Calculated properties

According to r2SCAN+SOC, MgPb<sub>4</sub>S<sub>4</sub>Se [C2/m] (remark: doubtful: it includes the strain energy of another functional's geometry) has a formation energy from the elements of -0.75 eV atom⁻¹.

According to PET-OMat-S (machine-learned potential), the (010) surface of B5PAs2Sb2 [Imm2] (5.2 Å film) has a surface formation energy of 1.28 J/m2.

At the optB88-vdW level, the (100) face of Mg<sub>4</sub>CuZn [I422] (6.5 Å thin film) (remark: doubtful: it includes the strain energy of another functional's geometry) shows a surface formation energy of 0.93 J/m2.

According to r2SCAN+rVV10, SrBiFeTiO6 [R3] (remark: not the ground state) has a maximum local spin moment of 4.006 Bohr magnetons.

According to r2SCAN+D3(BJ), the (110) face of Sc<sub>3</sub>Rh [Pnma] (7.8 Å thin film) has a near-Fermi-level density of states (DOS, window half-width ≈ 0.2 eV) of 1.258 states/eV per atom.

At the r2SCAN-L level, Cu<sub>3</sub>AsS<sub>4</sub> [I-42m] shows a near-Fermi-level density of states (DOS, window half-width ≈ 0.4 eV) of 0.228 states/eV per atom.

According to DFT (r2SCAN), Sb substituting for Si (6-fold site) in TaMoSi [P-62m] (1 in 9) has a ΔE<sub>sub</sub> of 3.22 eV.

At the DFT (r2SCAN) level, a tantalum-for-calcium substitution (Ta<sub>Ca</sub>) in triclinic CaGe<sub>2</sub>O<sub>5</sub> (1 out of 4) shows a unit-cell edge length a of 5.354 Å, a b lattice parameter of 5.558 Å, a length of lattice vector c of 7.181 Å and a ΔV/V (per-atom volumes) of 2.302 %.

According to PET-OMat-S (machine-learned potential), a sodium-for-zirconium substitution (Na<sub>Zr</sub>) in Hf<sub>3</sub>Zr<sub>3</sub>FeBi<sub>2</sub> [P31m] (1 out of 9) has a ΔE<sub>sub</sub> of 1.25 eV.

According to hybrid DFT (HSE06), As substituting for P in TiNi4P2 [P42/mnm] (1 in 8) has a ΔE<sub>sub</sub> of 0.95 eV.

At the hybrid DFT (HSE06) level, NpAsSe [P4/nmm] shows a maximum local spin moment of 3.589 Bohr magnetons.

According to hybrid DFT (HSE06), a scandium-for-titanium substitution (Sc<sub>Ti</sub>) in Ti<sub>2</sub>AlC MAX phase (6.25% Sc doping) has a near-Fermi-level density of states (DOS, window half-width ≈ 0.4 eV) of 0.280 states/eV per atom.

At the PBEsol+DMFT level, S substituting for Se in AgCu2MnSe4 [I-42m] (6.25% S) shows a largest long-lived d-shell local moment in the paramagnetic state of 2.774 Bohr magnetons and a highest instantaneous on-site magnetic moment of the d electrons of 3.171 Bohr magnetons.

At the DFT-PBEsol level, a (10-10) film of Rh2In2Sn (about 8 Å thick (on the ordered crystal's own axes)) shows a near-Fermi-level density of states (DOS, window half-width ≈ 0.2 eV) of 0.544 states/eV per atom.

At the mBEEF level, the (10-10) face of CaPt<sub>2</sub>In [P6<sub>3</sub>/mmc] (11.8 Å thin film) (remark: doubtful: it includes the strain energy of another functional's geometry) shows a surface formation energy of 1.22 J/m2.

According to optB88-vdW, CoMnVS<sub>4</sub> [Cm] (remark: doubtful: it includes the strain energy of another functional's geometry) has a formation energy from the elements of -0.85 eV atom⁻¹.

According to hybrid DFT (HSE06), the (11-20) surface of Ga2Al2NP3 [R3m] (7.3 Å film) has a surface formation energy of 0.52 J/m2.

At the DFT (r2SCAN) level, the (110) face of ordered Ta<sub>0.5</sub>Nb<sub>0.5</sub>W<sub>0.5</sub>Mo<sub>0.5</sub> [P4mm] (6.8 Å thin film) shows a near-Fermi-level density of states (DOS, window half-width ≈ 0.2 eV) of 0.984 states/eV per atom.

At the DFT (LDA) level, the (010) surface of Ca6PdAu5 [Cmmm] (22.6 Å film) shows a calculated electronic band gap of 0.00 eV.

At the DFT (r2SCAN) level, Se substituting for Sb in B5P2AsSb2 [C2] (1 in 8) shows a ΔE<sub>sub</sub> of 0.93 eV.

At the hybrid DFT (HSE06) level, VTa4NbC6 [P-3m1] shows a near-Fermi-level density of states (DOS, window half-width ≈ 0.4 eV) of 0.284 states/eV per atom.

At the DFT (r2SCAN) level, Ru substituting for Ir in Ca4Ir [I41/amd] (1 in 6) shows a unit-cell edge length a of 9.037 Å, a length of lattice vector c of 8.243 Å, an average distance from the dopant site to its 8 nearest neighbors of 2.965 Å and a ΔV/V (per-atom volumes) of 0.156 %.

According to DFT (LDA), a lead-for-indium substitution (Pb<sub>In</sub>) (12-fold site) in Rh<sub>5</sub>In<sub>6</sub> [Immm] (16.7% Pb doping) has a near-Fermi-level density of states (DOS, window half-width ≈ 0.4 eV) of 0.509 states/eV per atom.

At the DFT (LDA) level, In<sub>8</sub>N<sub>4</sub>P<sub>2</sub>SbAs [P1] (remark: doubtful: it includes the strain energy of another functional's geometry) shows a formation energy referenced to the Cm phases of In<sub>4</sub>N<sub>2</sub>PAs and In<sub>4</sub>N<sub>2</sub>PSb of 6.406 meV/atom.

At the hybrid DFT (HSE06) level, the (100) face of Sc<sub>5</sub>Si<sub>2</sub>Te<sub>2</sub> [Cmce] (14.2 Å thin film) (remark: doubtful: it includes the strain energy of another functional's geometry) shows a surface formation energy of 0.42 J/m2.

According to DFT (r2SCAN), the (100) face of HfTi<sub>2</sub>Al<sub>2</sub> [P4/mbm] (7.4 Å thin film) has a near-Fermi-level density of states (DOS, window half-width ≈ 0.2 eV) of 1.078 states/eV per atom.

At the DFT (r2SCAN) level, a neutral Te vacancy (next to 1 Mo and 2 Ta) in TaMo3Se6Te2 [Cm] (24-atom cell) (remark: doubtful: the average over energy may be far from the value at the Fermi level itself, and can even change the other way) shows a near-Fermi-level density of states (DOS, window half-width ≈ 0.4 eV) of 0.170 states/eV per atom.

According to DFT-PBEsol, neutral antisite tantalum on the molybdenum sublattice (Ta<sub>Mo</sub>) (site 2 of 2) in TaWMo<sub>2</sub>N<sub>4</sub> [C2] (supercell of 24 atoms) has a near-Fermi-level density of states (DOS, window half-width ≈ 0.4 eV) of 0.467 states/eV per atom.

At the HLE17 level, Na2Li2NpO5 [Cm] shows a net magnetization of 0.10 μ_B/atom.

According to r2SCAN+SOC, Zr<sub>4</sub>PtSi [P4/mcc] has a calculated electronic band gap of 0.00 eV.

According to hybrid DFT (HSE06), a neutral bismuth vacancy (V<sub>Bi</sub>) (6-fold site) in Rh<sub>3</sub>Bi<sub>2</sub>S<sub>2</sub> [R-3m] (28-atom supercell, elemental reference states) (remark: doubtful: it includes the strain energy of another functional's geometry) has a defect formation energy of 1.92 eV.

At the DFT (LDA) level, a silver-for-cadmium substitution (Ag<sub>Cd</sub>) in MgCd<sub>2</sub>O<sub>3</sub> [Cmc2<sub>1</sub>] (1 out of 12) (remark: doubtful: it includes the strain energy of another functional's geometry) shows a ΔE<sub>sub</sub> of 2.94 eV.